Calculated properties

Crystal  Symmetry  System  Theory  Remark  Result
clean W(110) surface  -  reaction PC4H11O3* → PC4H10O2* + HO* at a full inhibitor layer of butylphosphonic acid (bound by BuPO3H2 → PC4H10O3* + ½ H2; 5.4 per nm²), A = 1.48 nm² per cell  r2SCAN+rVV10  this method missed its lab check on layers' densities and losses; an unconfirmed saddle; other bonds change too  greatest barrier out of a local minimum on the reaction path 0.74 eV
hexagonal gallium mononitride  -  Ni$_{\mathrm{Ga}}$ defect, neutral charge state, spin moment 3 μ$_B$, orientationally averaged  r2SCAN + T-matrix and Boltzmann transport  this method missed its lab check; leaves out scattering by the defect's spin or reorientation  number density of defects degrading the 300 K lattice thermal conductivity by 10% 1.1e+20 per cm³
intrinsic stacking fault lying in the (111) plane of random substitutional fcc Cu$_{0.833}$Zn$_{0.167}$  -  unsegregated  RPBE on r2SCAN geometries  the same calculation in r2SCAN missed its lab check  fault energy per unit area 7.8 mJ/m²
amorphous In-Ga-Zn-O (In:Ga:Zn = 2:3:1)  -  O atom (bonded to 1 In, 2 Ga and 1 Zn; 3.75 Å from the defect) at interstitial H (charge -1; as H on metal; nearest metals Zn at 1.6 Å, Ga at 2.6 Å, Ga at 2.7 Å, Ga at 3.1 Å and Ga at 3.1 Å)  LAK on r2SCAN geometries  such values missed their lab check; a learned potential made the glass; usually not the lowest form at this charge; the sign means little, as η is near 1  ¹⁷O quadrupolar coupling constant C_Q -3.14 MHz
cubic carbon (C)  Fd-3m, No. 227  Ca$_{\mathrm{C}}$ defect  r²SCAN  -  closest calcium–carbon distance, charge state +2 1.86 Å; calcium displacement from the lattice site in the +2 charge state 0.37 Å; closest calcium–carbon distance, charge state +1 1.82 Å; calcium displacement from the lattice site in the +1 charge state 0.51 Å; closest calcium–carbon distance, charge state -1 1.88 Å; calcium displacement from the lattice site in the -1 charge state 0.35 Å
HCOOH* + F* → HCOO* + HF* on Mo(110) predosed to 7.1 F per nm²  -  in-plane cell area 1.12 nm²  harmonic transition-state theory on optB88-vdW//rev-vdW-DF2  the same calculation in rev-vdW-DF2 missed its lab check on clean surfaces' barriers; the layer rearranges into a higher form than its reference, and a lower one may exist; an adsorbed state may be short-lived  log10 of the reverse rate constant in s⁻¹ at 300 °C, per site at unit coverages 12.8
Mo(cyclo[CCHCHCHCHCH]) adsorbed on Si-terminated hexagonal MoSi2(10-11)  -  -  rev-vdW-DF2  this method missed its lab check  formation energy referenced to solid Mo and gas-phase CH$_4$ and H$_2$ 5.73 eV
clean Ru(0001) surface  -  HfI4 adsorbed on a full inhibitor layer of pyridine (bound by pyridine → pyridine*; 2.5 per nm²), less one molecule per cell,, 1.57 nm² slab cell, gas phase at 10 Pa  transition-state theory on rev-vdW-DF2//r2SCAN+rVV10  not checked against measurements; the inhibitors move aside, over an unknown barrier; with estimated vibrations  log10 of the equilibrium fractional coverage of the molecular (non-dissociated) precursor state at 250 °C, ignoring its reactions 0.0
single gas-phase pair of neutral Ni and Au atoms  -  ΔE = E$_{pair}$ − ΣE_atom, lowest electronic state identified  scalar-relativistic MP2  not checked against measurements  V(r = 1.5 Å) 15.03 eV; V(r = 1.6 Å) 8.449 eV; V(r = 1.8 Å) 1.296 eV; V(r = 2 Å) -1.552 eV; V(r = 2.2 Å) -2.469 eV
Ru-substituting Zn at the [001] symmetric tilt Σ5 (310) grain boundary in CsCl-type RuAl  -  one impurity atom per 0.84 nm²  r²SCAN  not checked against measurements  change in ideal work of separation per segregant atom, Rice-Wang thermodynamic model, segregant at its most favourable site on either fracture surface (negative if embrittling) -1.21 eV; W$_{sep}$(segregated) − W$_{sep}$(clean), solute at the lowest-energy site on either fracture surface -0.23 J/m²; surface segregation energy from a substitutional site in bulk RuAl, solute at its most stable site on either fracture surface (negative if bound) -1.73 eV
bixbyite diindium trioxide  Ia-3, No. 206  B$_{\mathrm{O}}$ defect  r²SCAN  -  N$_{unpaired}$ (q = +5) 0.0; N$_{unpaired}$ (q = +4) 1; N$_{unpaired}$ (q = +3) 0.0; B local moment for q = +4 (PAW sphere) 0.00 Bohr magnetons
amorphous In-Ga-Zn oxide (In:Ga:Zn = 3:2:1)  -  In atom (with a share of the trapped electrons; neighbours O at 2.04, 2.18, 2.19 and 2.50 Å; nearest metal Ga at 2.94 Å; 4.62 Å from the defect) at an O vacancy holding one H (charge -1; as H on metal; the missing O was bonded to 2 In and 2 Ga; nearest metals In at 2.0 Å, In at 2.3 Å, Ga at 2.3 Å, Ga at 2.3 Å and In at 2.9 Å)  r2SCAN ΔSCF  not checked against measurements; a learned potential made the glass; it may ionize in a larger cell; metals trap two of the electrons, and in HSE06 such forms are almost never as stable as charge +1; without the cell's charged background, about 0.2 eV higher per unit of positive charge  XPS chemical shift ΔE$_b$ of the In 3d level relative to its mean in the defect-free film -0.92 eV
monoclinic (P21/c) HfO2 with Sc on 6.25% of the cation sites, compensating vacancies on 1.56% of the O sites and uncompensated vacancies on 3.12% of the O sites  -  stress-free, one quasi-random Hf30Sc2O61 cell  HSE06 on r2SCAN+rVV10 geometries  not checked against measurements  calculated bandgap energy (counting any defect levels) 1.60 eV
bare monoclinic HfO2(-111)  -  etch step PF3(g) → F (on 1 Hf) + PF2 (on 2 Hf and 1 O) (PF3 breaking its P-F bond), 1.31 nm² cell  r2SCAN+rVV10  the saddle covers only a later part of the step  fluorine-phosphorus distance in the transition-state geometry, for the bond that breaks 2.21 Å; ν$_{imag}$ of the transition state (lower bound) 76 cm^-1
amorphous In-Ga-Zn-O (In:Ga:Zn = 1:1:4)  -  O atom (bonded to 2 In and 2 Zn at 2.04 to 2.18 Å), undefected host, quenched structure no. 1  HSE06 on r2SCAN geometries  such values missed their lab check; a learned potential made the glass; the sign means little, as η is near 1  ¹⁷O quadrupolar coupling constant C_Q 2.78 MHz
interstitial molecular N$_2$ in amorphous indium zinc oxide (In:Zn = 2:1)  -  void-adjacent site average, E$_F$ = E$_{CBM}$, vs. N$_2$(g)  HSE06 (relaxed in HSE06)  a learned potential made the glass; not checked against measurements; without dispersion  energy required to form the defect in charge state 0 1.53 eV
dried a-SiO$_2$ with strained, exposed Si atoms and 1.4 free OH groups per nm²  -  surface Si atom (bonded to 4 O, and to S of the adsorbate; 1.5 Å below the adsorbate-free surface's top heavy atom) beside intact adsorbed MeSH, θ = 0.69 nm⁻²  r2SCAN on r2SCAN+rVV10 geometries  one small patch, and a learned potential made the glass; the surface is metastable, as it has a lower form  ground-state Bader charge of Si 3.16 e; q$_{Bader}$(Si) with the core hole (hole charge included) 3.06 e
gas-phase dissociation TiCpCl2 → TiCl2 + Cp  -  -  PBE0-D3(BJ)//ωB97X-D3(BJ)  not checked against measurements  BDE at 0 K 4.00 eV
3-layer stack of H-MoTe2 in AbA BcB CaC stacking  -  stacking written from the bottom layer up, anion sites capitalized, field D/ε0 applied normal to the layers, positive toward the top, no relaxation in the field  rev-vdW-DF2  not checked against measurements  electronic contribution to the vertical polarizability per unit area over ε_0 (field derivative of the potential step) 19.19 Å
gas-phase ion-pair formation e⁻ + MoCp2(OH) → MoCp2⁺ + OH⁻ + e⁻  -  -  PBE0-D3(BJ)//ωB97X-D3(BJ)  not checked against measurements  thermochemical threshold at 0 K 7.24 eV
TaC(001)/monoclinic HfO$_2$(001)/TaC(001)  -  mean line of the regular Ta atoms inside the electrode in a stack  PBEsol ΔSCF on r2SCAN geometries  one small model of the interface  ΔE$_B$(Ta 4f) relative to TaF$_5$ vapor (solid referred to the Fermi level, vapor to the vacuum level) -11.60 eV
aqueous cleavage of the Si-Si bond of SiH2-SiH2 in the ring SiH2(SiH2)5 (a cluster model of amorphous silicon) by water  -  in neat water with 3 additional explicit waters, associative route  ωB97M-V/SMD//B3LYP-D4  this method missed its lab check  gas-phase electronic term ΔE‡_gas of the Gibbs energy of activation at 25 °C 130.4 kJ mol⁻¹; solvation contribution to the Gibbs free energy of activation (implicit solvent, 25 °C) -45.5 kJ mol⁻¹; ΔZPE‡ at 25 °C 0.3 kJ mol⁻¹; thermal enthalpy contribution to ΔG‡ at 25 °C -0.2 kJ mol⁻¹; entropic barrier −TΔS‡ at 25 °C 45.1 kJ mol⁻¹
a-Ta$_2$O$_5$ (4.7 OH/nm²)  -  reaction O-H* + Hf(NO3)4 → O-Hf(NO3)3* + HNO3, A = 1.27 nm² per cell  r2SCAN+rVV10  one patch of a glass that a learned potential made; the saddle may be that of another motion; the slab has a lower form  ΔZPE‡ relative to the separated reactants 0.05 eV
As in place of one N atom in the top plane of the TiN(100) surface  -  As displaced from the lattice site after relaxation  r2SCAN+rVV10 on rescaled rev-vdW-DF2 geometries  the same calculation in rev-vdW-DF2 missed its lab check on pure metals  substitution energy (As taken from gaseous AsH3 minus 3/2 H2, N returned to gaseous NH3 minus 3/2 H2) -0.61 eV